DFT results

[r2SCAN] Cd2Zn4S3Te3 (space group P3m1, #156), Sb on the Cd site (next to 3 S and 1 Te), 1 in 8: energy of substitution = 2.75 eV